Calculated properties

formula  symmetry  case  measured  theory  work function [eV]
rhombohedral SrHf2ZrN4(01-15) slab  R-3m, rhombohedral  -  -  r2SCAN  2.9
Zr3N2  R-3c  (11-20) surface  -  r2SCAN  3.3
Th4Ge3Bi  Pmmm  (120) surface  -  r2SCAN+rVV10  3.7
rhombohedral Mo3S3Br(01-12) slab  R-3, rhombohedral  -  -  r2SCAN  5.0
B2 IrAl  Pm-3m  (211) surface  -  r2SCAN  4.9
tetragonal Zn3As2S2(103) slab  I41/amd, tetragonal  -  -  r2SCAN+rVV10  5.1
SnGe8  P-3  (2-1-11) surface  -  r2SCAN+rVV10  4.6
orthorhombic TaB(131) slab  Cmcm, orthorhombic  -  TaB (Cmcm): work function 2.89 eV  r2SCAN  3.7
orthorhombic Zr3In(116) slab  Pmma, orthorhombic  -  -  r2SCAN  4.1
CoRu3  P63/mmc  (10-10) surface  -  r2SCAN  4.8
MnAl  P-1  (10-1) surface  -  r2SCAN  4.3
rhombohedral Sc2Co3Ga(21-31) slab  R-3m, rhombohedral  -  -  r2SCAN  3.6
tetragonal Ru5ZnAl7(001) slab  P4/nmm, tetragonal  -  -  r2SCAN  4.0
tetragonal Ni4H3(112) slab  I4/mmm, tetragonal  -  -  r2SCAN  5.2
tetragonal Hf2TaSi2(111) slab  P4/mbm, tetragonal  -  -  r2SCAN  4.2
TaNi  Cmcm  (001) surface, no spin  -  r2SCAN  4.6
hexagonal BaNiP(11-21) slab  P63/mmc, hexagonal  spin polarization neglected  -  r2SCAN  2.2
gamma-ZrNiH3(041) slab  -  spin polarization neglected  -  r2SCAN  4.2
orthorhombic LaNiIr(013) slab  Imma, orthorhombic  spin polarization neglected  -  r2SCAN  2.9
NiRuTe4  P21/c  (001) surface  -  r2SCAN+rVV10  4.6
LaTiN2  P4/nmm  (103) surface  -  r2SCAN  3.0
cubic Zr2TaGa(110) slab  Fm-3m, cubic  -  -  r2SCAN  4.1
LaNbO3  Pnma  (011) surface  -  r2SCAN  2.5
tetragonal Nb2N3(001) slab  P-4m2, tetragonal  -  -  PBEsol  5.3
tetragonal TiV2Tc2(101) slab  I4/mmm, tetragonal  -  -  r2SCAN  4.1
FeCoNiGa  F-43m  (110) surface  -  r2SCAN  4.9
orthorhombic HfW2B3(010) slab  Cmcm, orthorhombic  -  -  r2SCAN  3.9
trigonal Hf2Zr3N4(10-14) slab  P-3m1, trigonal  -  -  r2SCAN  2.5
orthorhombic Pt4Ge(010) slab  Cmmm, orthorhombic  -  -  r2SCAN  5.2
Ac2AgS  Cmcm  (111) surface  -  r2SCAN+rVV10  2.7
orthorhombic ZrGeSi(130) slab  Cmcm, orthorhombic  -  -  r2SCAN  4.2
trigonal PbSiC2(11-20) slab  P3m1, trigonal  -  -  r2SCAN  4.8